Calculated properties

crystal, method, result
O/Be(0001) at -3% strain, PET-MAD (a learned potential), adsorption energy E_ads of O at 1/4 monolayer -4.31 eV; differential Ead of O (θ from 1/4 to 1/2 ML) -3.94 eV; incremental adsorption energy of O from 1/2 to 1 ML coverage -1.44 eV; wavenumber of the perpendicular mode of adsorbed O at 1/4 ML 526 cm-1
O adlayer on a monolayer Nb film atop Ir on the Pt(111) substrate, PET-MAD (a learned potential), adsorption energy E_ads of O at 1/4 monolayer -6.02 eV; differential Ead of O (θ from 1/4 to 1/2 ML) -5.54 eV; incremental adsorption energy of O from 1/2 to 1 ML coverage -4.87 eV; wavenumber of the perpendicular mode of adsorbed O at 1/4 ML 527 cm-1
O/Pb_2ML/Sc(0001) (+10.5% strain), PET-MAD (a learned potential), adsorption energy E_ads of O at 1/4 monolayer -2.73 eV; differential Ead of O (θ from 1/4 to 1/2 ML) -2.84 eV; incremental adsorption energy of O from 1/2 to 1 ML coverage -2.35 eV; wavenumber of the perpendicular mode of adsorbed O at 1/4 ML 153 cm-1
oxygen adsorbed on V(110), HSE06 (our DFT code), adsorption energy E_ads of O at 1/4 monolayer -5.73 eV; work function change at 1/4 ML -0.40 eV
oxygen on a monolayer of Sc on Zr(0001) at +2.2% strain, r²SCAN (our DFT code), adsorption energy E_ads of O at 1/4 monolayer -6.54 eV; work function change at 1/4 ML -0.07 eV
O on Al–Au–Al(111) under +10.5% strain, "HSE06 (our DFT code, free layers: 2, k points: 12, layers: 4)", adsorption energy E_ads of O at 1/4 monolayer -4.45 eV; differential Ead of O (θ from 1/4 to 1/2 ML) -4.81 eV; incremental adsorption energy of O from 1/2 to 1 ML coverage -5.44 eV; work function change at 1/4 ML -0.16 eV
oxygen on a monolayer of Al on Re(0001) at +2% strain, "r²SCAN (VASP, free layers: 2, k points: 12, layers: 4)", adsorption energy E_ads of O at 1/4 monolayer -4.79 eV; differential Ead of O (θ from 1/4 to 1/2 ML) -4.49 eV; incremental adsorption energy of O from 1/2 to 1 ML coverage -5.07 eV; wavenumber of the perpendicular mode of adsorbed O at 1/4 ML 487 cm-1
oxygen on a monolayer of Mg on Mo(110) at +6% strain, PET-MAD (a learned potential), adsorption energy E_ads of O at 1/4 monolayer -5.39 eV; differential Ead of O (θ from 1/4 to 1/2 ML) -6.07 eV; incremental adsorption energy of O from 1/2 to 1 ML coverage -4.62 eV; wavenumber of the perpendicular mode of adsorbed O at 1/4 ML 226 cm-1
O/Ag(1 ML)/Au(111), the mean of r²SCAN and BEEF-vdW, adsorption energy E_ads of O at 1/4 monolayer -0.447 eV; differential Ead of O (θ from 1/4 to 1/2 ML) 0.542 eV; incremental adsorption energy of O from 1/2 to 1 ML coverage 1.53 eV; work function change at 1/4 ML 1.1 eV; wavenumber of the perpendicular mode of adsorbed O at 1/4 ML 378 cm-1; energy of interchanging the first and second layers of the O-covered surface 0.026 eV/atom
oxygen adsorbed on Al(111), "r²SCAN (VASP, free layers: 2, k points: 12, layers: 4)", adsorption energy E_ads of O at 1/4 monolayer -4.61 eV; differential Ead of O (θ from 1/4 to 1/2 ML) -4.95 eV; work function change at 1/4 ML -0.13 eV; wavenumber of the perpendicular mode of adsorbed O at 1/4 ML 381 cm-1
O adlayer on a monolayer Ru film on Ir(111) under an imposed strain of +7.5%, the mean of r²SCAN and BEEF-vdW, adsorption energy E_ads of O at 1/4 monolayer -3.37 eV; differential Ead of O (θ from 1/4 to 1/2 ML) -2.59 eV; work function change at 1/4 ML 0.27 eV; wavenumber of the perpendicular mode of adsorbed O at 1/4 ML 411 cm-1; energy of interchanging the first and second layers of the O-covered surface 0.18 eV/atom
oxygen on Hf(0001) at +1% strain, the mean of r²SCAN and BEEF-vdW, adsorption energy E_ads of O at 1/4 monolayer -6.26 eV; differential Ead of O (θ from 1/4 to 1/2 ML) -6.09 eV; incremental adsorption energy of O from 1/2 to 1 ML coverage -5.36 eV; work function change at 1/4 ML -0.29 eV; wavenumber of the perpendicular mode of adsorbed O at 1/4 ML 439 cm-1; energy of interchanging the first and second layers of the O-covered surface 0.00 eV/atom
O adsorbed on monolayer Ir on Os/Re(0001) under -5% strain, the mean of r²SCAN and BEEF-vdW, adsorption energy E_ads of O at 1/4 monolayer -1.34 eV; differential Ead of O (θ from 1/4 to 1/2 ML) -0.876 eV; work function change at 1/4 ML 0.45 eV; wavenumber of the perpendicular mode of adsorbed O at 1/4 ML 523 cm-1; energy of interchanging the first and second layers of the O-covered surface -0.28 eV/atom
O on Fe–Cu–Fe(110) under +7% strain, the mean of r²SCAN and BEEF-vdW, adsorption energy E_ads of O at 1/4 monolayer -3.81 eV; differential Ead of O (θ from 1/4 to 1/2 ML) -2.66 eV; incremental adsorption energy of O from 1/2 to 1 ML coverage -1.56 eV; wavenumber of the perpendicular mode of adsorbed O at 1/4 ML 422 cm-1; energy of interchanging the first and second layers of the O-covered surface 0.34 eV/atom
oxygen on Cu(111), "r²SCAN (VASP, four layers)", adsorption energy E_ads of O at 1/4 monolayer -1.71 eV; differential Ead of O (θ from 1/4 to 1/2 ML) -0.33 eV; incremental adsorption energy of O from 1/2 to 1 ML coverage 1.11 eV; work function change at 1/4 ML 0.91 eV
O on Ir–Pd–Ir(111) under +6% strain, PET-MAD (a learned potential), adsorption energy E_ads of O at 1/4 monolayer -4.09 eV; differential Ead of O (θ from 1/4 to 1/2 ML) -2.86 eV; incremental adsorption energy of O from 1/2 to 1 ML coverage -1.95 eV; wavenumber of the perpendicular mode of adsorbed O at 1/4 ML 368 cm-1
O/Nb(110) at +2% strain, the mean of r²SCAN and BEEF-vdW, adsorption energy E_ads of O at 1/4 monolayer -4.94 eV; differential Ead of O (θ from 1/4 to 1/2 ML) -4.66 eV; incremental adsorption energy of O from 1/2 to 1 ML coverage -3.97 eV; work function change at 1/4 ML -0.10 eV; wavenumber of the perpendicular mode of adsorbed O at 1/4 ML 458 cm-1; energy of interchanging the first and second layers of the O-covered surface 0.00 eV/atom
O/Ru(0001) at +2% strain, "r²SCAN (our DFT code, four layers)", adsorption energy E_ads of O at 1/4 monolayer -3.18 eV; work function change at 1/4 ML 0.19 eV
oxygen adsorbed on Sc(0001), BEEF-vdW (Quantum ESPRESSO), adsorption energy E_ads of O at 1/4 monolayer -6.30 eV; differential Ead of O (θ from 1/4 to 1/2 ML) -6.29 eV; work function change at 1/4 ML 0.20 eV; wavenumber of the perpendicular mode of adsorbed O at 1/4 ML 268 cm-1
oxygen on a monolayer of Ir on Ir on Pt(111) at +0.6% strain, the mean of r²SCAN and BEEF-vdW, adsorption energy E_ads of O at 1/4 monolayer -1.85 eV; work function change at 1/4 ML 0.07 eV; energy of interchanging the first and second layers of the O-covered surface 0.00 eV/atom
O/Ni(111) at +4.85% strain, the mean of r²SCAN and BEEF-vdW, adsorption energy E_ads of O at 1/4 monolayer -2.58 eV; differential Ead of O (θ from 1/4 to 1/2 ML) -1.82 eV; incremental adsorption energy of O from 1/2 to 1 ML coverage -0.476 eV; wavenumber of the perpendicular mode of adsorbed O at 1/4 ML 443 cm-1; energy of interchanging the first and second layers of the O-covered surface 0.00 eV/atom
oxygen on a monolayer of Rh on Zn on Rh(111) at -2% strain, BEEF-vdW (VASP), adsorption energy E_ads of O at 1/4 monolayer -1.88 eV; differential Ead of O (θ from 1/4 to 1/2 ML) -1.04 eV; incremental adsorption energy of O from 1/2 to 1 ML coverage -0.269 eV; work function change at 1/4 ML 0.36 eV; wavenumber of the perpendicular mode of adsorbed O at 1/4 ML 526 cm-1
O adlayer on a monolayer Pd film on Pt(111) under an imposed strain of +2%, "HSE06 (VASP, free layers: 2, layers: 4)", adsorption energy E_ads of O at 1/4 monolayer -1.26 eV; work function change at 1/4 ML 0.71 eV
O adsorbed on monolayer Re on Co/Pd(111) under -4.9% strain, r²SCAN (our DFT code), adsorption energy E_ads of O at 1/4 monolayer -3.23 eV; differential Ead of O (θ from 1/4 to 1/2 ML) -3.24 eV; incremental adsorption energy of O from 1/2 to 1 ML coverage -2.99 eV; wavenumber of the perpendicular mode of adsorbed O at 1/4 ML 575 cm-1